Computed values

Formula & Space group & Case & Functional & Remark & Result \\
\hline
β-Si$_{3}$N$_{4}$(0001) with respective NH$_{2}$ and NH surface densities of 6.0 and 6.0 nm⁻² & - & reaction N-H* + SnCl4 → N-SnCl3* + HCl (first ligand exchange), 1.50 nm² cell & r2SCAN+rVV10 & - & change in the cell's outward dipole (after the step, with any gaseous product gone, from the surface before the step) -0.63 e Å \\
amorphous ZrO$_{2}$ on an amorphous Al$_{2}$O$_{3}$ substrate & - & O atom (bonded to 3 Zr at 1.99 to 2.24 Å; 2.4 Å from the defect's centre; 0.7 Å into the amorphous ZrO2 from the interface) at an O vacancy (charge -1; spin moment 1 μB; 1.9 Å into the amorphous ZrO2 from the interface) in a stack & PBEsol ΔSCF on HSE06 geometries & atoms' shifts narrowly missed their lab check; one small model of the interface; the mean of any spin-split line & core-level O 1s binding-energy shift (relative to the mean line inside the amorphous ZrO2 without the defect) -0.11 eV \\
Ir(111) with no preadsorbed species & - & band of the rock of CH3 bonded to C (mixed with the twist of CH2 bonded to C and Ir; twist of CH2 bonded to C and Zn; the highest in wavenumber of 3 such; 2 modes per cell) at the reacting site before the step ZnEt* → Zn* + Et* (earlier: ZnEt2 dissociates at its bond to Et), 1.0 nm² cell & rev-vdW-DF2 & such values missed their lab check in r2SCAN+rVV10 & harmonic wavenumber (intensity-weighted mean) 1195 cm-1 \\
reaction Ti(CH3CH(CH3)O)4(g) + 2 SiH4(g) → TiSi2(s) + 3 CH3C(CH3)O(g) + C2H2(g) + CO(g) + 8 H2(g) & - & - & r2SCAN+rVV10//rev-vdW-DF2 & this method missed its lab check, putting depositions too far uphill & electronic reaction energy 10.56 eV; reaction free energy with each gas at 1 bar (200 °C) 2.67 eV; reaction free energy with each gas at 1 bar (300 °C) 1.31 eV; reaction free energy with each gas at 1 bar (400 °C) -0.07 eV \\
BH$_{2}$* on Pt(111) & - & - & rev-vdW-DF2 & some starts fell apart, so it may be short-lived & shortest bond from adsorbate B to surface Pt 2.02 Å; shortest bond from adsorbate H to surface Pt 1.80 Å; B-H bond length within the adsorbate 1.34 Å \\
zinc-blende InP & F-43m & C on P's site next to S on P's site, charge 0, atom: C with 4 In at 2.21 to 2.24 Å, part of the defect & r2SCAN ΔSCF & such values missed their lab check; one k-point can split like atoms by about 0.3 eV & core-level C 1s binding-energy shift (relative to C on P's site at charge -1) 0.31 eV; initial-state part of the C 1s shift (relative to C on P's site at charge -1) 0.30 eV; final-state (screening) part of the C 1s shift (relative to C on P's site at charge -1) 0.01 eV \\
chlorinated m-HfO$_{2}$($\bar{1}$11) with 9.2 Cl/nm² & - & ligand transfer Cl* + Si(CH3)3(NMe2) → NMe2* + SiCl(CH3)3, which hands NMe2 to a top Hf atom (originally bonded to 4 O and 3 Cl), 1.31 nm² cell & r2SCAN+rVV10 & includes the strain of a crowded layer & zero-point correction to the activation barrier (from the adsorbed state) -0.05 eV; zero-point correction to the transition-state energy (relative to the separated reactants) -0.05 eV; zero-point correction to the adsorption energy before reaction 0 eV \\
α-cristobalite SiO$_{2}$(101) surface with 4.9 single silanol groups/nm² & - & reaction O-Pd(acac)* + HCOOH → O-Pd(O2CH)* + Hacac (co-reactant's ligand exchange; following O-H* + Pd(acac)2 → O-Pd(acac)* + Hacac; the grafted Pd is bonded to one O and one OH of the surface), 1.63 nm² cell & r2SCAN+rVV10 & - & highest occupied level of the slab (before the step, relative to vacuum) -5.84 eV; lowest unoccupied level of the slab (before the step, relative to vacuum) -3.20 eV; change in the cell's outward dipole (at the transition state, from the surface before the step) -0.20 e Å; Hirshfeld charge of the reacting Pd atom (at the transition state) 0.57 e \\
AlCl3 adsorbed on (111)-oriented, Al/Sc-terminated Al3Sc after prior adsorption of 4.3 N(CH3)2 per nm² & - & 1.16 nm² cell & optB88-vdW//rev-vdW-DF2 & the same calculation in rev-vdW-DF2 missed its lab check on clean surfaces; the layer rearranges into a higher form than its reference, and a lower one may exist & adsorption energy (negative if bound) -1.43 eV \\
amorphous InGaZnO$_{4}$ slab bearing 6.9 OH per square nanometer of surface & - & band of the antisymmetric Si-Cl stretch of Cl bonded to Si (3 modes per cell) at the reacting site after the step O-H* + Si2Cl6 → O-Si(SiCl3)Cl2* + HCl (SiCl3 = trichlorosilyl), 1.2 nm² cell & PBEsol & one small patch, and a learned potential made the glass; the product may have lower forms & mean length of the stretching bonds 2.053 Å \\
palladium silicide (Pd$_{2}$Si) & P$\bar{6}$2m, #189 & rhenium incorporated on the silicon sublattice, the lowest of the inequivalent sites, rich limits set by the pure elements or spontaneous vacancies, ignoring other compounds & PBEsol on r2SCAN geometries & not checked against measurements & solution energy (Pd-rich, Re from bulk Re) 2.42 eV; solution energy (Si-rich, Re from bulk Re) 4.71 eV \\
CH$_{3}$CH(CH$_{3}$)OH on Rh(111) in the presence of preadsorbed Cp (1.9 × 10¹⁴ cm⁻²) & - & 1.57 nm² cell & optB88-vdW//rev-vdW-DF2 & the same calculation in rev-vdW-DF2 missed its lab check on clean surfaces; the clean surface's cell may differ in width & change in adsorption energy from the clean surface (positive if weaker) 0.09 eV \\
transition state for diffusion of F into the Si-terminated hexagonal MoSi2(10-11) surface & - & the most weakly bound atom of an adsorbed layer of 9.8 F atoms/nm² (7 per cell), with the others left on the surface, between its most stable site on the surface and that up to 2.15 Å deep & rev-vdW-DF2 & a whole plane shifted sideways, so it may depend on the slab's size; the saddle leads to a state with another adatom moved & height of F above the clean surface's top atoms -1.40 Å; distance from F to the nearest Si 1.80 Å; distance from F to the nearest other F of the layer 4.22 Å; Bader charge of F -0.93 e \\
clean rutile SnO$_{2}$(110) & - & ordered monolayer of the carboxylic acid C12H25NO2 (R-COOH → RCOO* + H*, R = 11-aminoundecyl, H* on a surface anion), 3.11 molecules per nm², 2 per cell & BEEF-vdW on rev-vdW-DF2 geometries & this kind of calculation missed its lab check; sensitive to the slab's thickness; such changes were mostly too negative & change in work function on coating (the step in the vacuum level, with no band bending) -2.40 eV \\
CdMg$_{3}$Te$_{4}$ & P$\bar{4}$3m, #215 & tantalum incorporated on the magnesium sublattice, an ordered alloy & HSE06 & - & emission width at 300 K (electron capture at charge +2) 0.29 eV \\
wet-etch step in which H$_{3}$PO$_{4}$ in water breaks the Ge-O bond of Ge(OH)F$_{2}$-OSiH$_{3}$ (cluster model of the oxide formed on SiGe) & - & 3 further explicit waters, etchant at 1 mol/L, associative path & PBE0-D3(BJ)/SMD//B3LYP-D4 & this method missed its lab check & Gibbs energy barrier at 25 °C (largest rise from the reactants or any minimum reached first, even off the path) 33.3 kJ/mol; log10 of the Eyring rate per bond in s⁻¹ (25 °C, 1 mol/L of etchant) 7.0 \\
homogeneous gas-phase protolytic reaction between WO$_{2}$Cl$_{2}$ and H$_{2}$O$_{2}$ producing WO$_{2}$(OOH)Cl and HCl & - & - & ωB97X-D3(BJ) & - & W-O distance (new bond in the first product) 1.93 Å; W-O Mayer bond order (new bond in the first product) 1.16; Hirshfeld charge on the W in the first product 0.80 e; H-Cl distance (new bond in the second product) 1.28 Å; H-Cl Mayer bond order (new bond in the second product) 0.99 \\
diamond cubic silicon & - & chlorine-selenium pair (Cl$_{i}$–Se$_{Si}$), charge 0, spin 1/2, about Cs symmetry, nucleus: Se with 3 Si at 2.41 to 2.47 Å and 1 Cl at 2.69 Å, part of the defect, 2.46 Å from the atom with the most spin & HSE06 & probably depends on the cell's size; sensitive to the k-mesh & net spin on the atom (in its Voronoi cell) 0.035 electrons; net s spin on the atom (in its PAW sphere) 0.013 electrons; net p spin on the atom (in its PAW sphere) 0.015 electrons; net d spin on the atom (in its PAW sphere) 0.001 electrons \\
otherwise clean 2×1 surface of fully strained Si$_{0.5}$Ge$_{0.5}$(001) on Si, in-plane strain −2.0% & - & reaction Ge2H5* → GeH2* + GeH3* (decomposition of an adsorbed fragment; the group's GeH3 moves to a surface Si atom that is three or more bonds from its site, and its Ge atom bonds to a surface Ge atom that is two bonds from its site) at the two atoms of one dimer (Si-Ge2H5 and Si-H), 2.36 nm² cell & HSE06-D3(BJ)//r2SCAN+rVV10 & not checked against measurements; a bare dimer is flat rather than buckled in some state; one random arrangement of the alloy; the surface rearranged as it relaxed & reaction energy (to the product, at the best site found) -0.70 eV \\
4H-SiC (P63mc) with Pb on 1.56% of the C sites (7.6×10²⁰ cm⁻³) & - & periodic array of neutral dopants, site beside 4 Si (hexagonal), at the undoped r2SCAN lattice, site symmetry 3m, no spin-orbit coupling & HSE06 on r2SCAN geometries & not checked against measurements; another form is close in energy, and other methods may prefer it & number of free carriers per dopant in the host's bands 0.00 \\
copper dialuminide (CuAl$_{2}$) & I4/mcm, #140 & Ti_Al-N_i pair, θ phase structure, 96-site supercell, 3.74 Å apart, sharing 1 host neighbour, N beside 4 Al & r2SCAN & - & change in the relaxation volume on pairing 1.8 Å³; largest displacement of a host atom 0.62 Å; Bader charge of Ti 1.09 e; shortest Ti-Al distance 2.65 Å; displacement of Ti off the lattice site 0.66 Å; Bader charge of N -2.42 e \\
gold (Au) & Fm$\bar{3}$m, #225 & freestanding (111) thin film (t = 1.19 nm), 5 atomic layers, with 6.8 Cl atoms/nm² adsorbed in an ordered layer on the top face, 300 K, current along [10-1] & r2SCAN & not checked against measurements; the adsorbed atoms are so close that they probably repel and overlap & ballistic conductance per width (Fermi level shifted by -0.2 eV) 9.89 G₀/nm; ballistic conductance per width (Fermi level shifted by -0.1 eV) 10.2 G₀/nm; ballistic conductance per width (Fermi level shifted by +0.1 eV) 10.3 G₀/nm; ballistic conductance per width (Fermi level shifted by +0.2 eV) 9.77 G₀/nm \\
Al$_{3}$GaP$_{4}$ & P$\bar{4}$3m, #215 & ruthenium incorporated on the aluminum sublattice, an ordered alloy & DD-RSH-CAM & a charge may not be stable & lowest stable charge -2 e \\
CoCl$_{2}$(10$\bar{1}$4) & - & ligand transfer Cl* + Al(CH3)3 → CH3* + AlCl(CH3)2, which hands CH3 to a top Co atom (originally bonded to 5 Cl), 1.49 nm² cell & r2SCAN+rVV10 & - & zero-point correction to the activation barrier (from the adsorbed state) -0.04 eV; zero-point correction to the transition-state energy (relative to the separated reactants) -0.02 eV; zero-point correction to the adsorption energy before reaction 0.02 eV; zero-point correction to the reaction energy (from the separated reactants to the separated products) 0.00 eV \\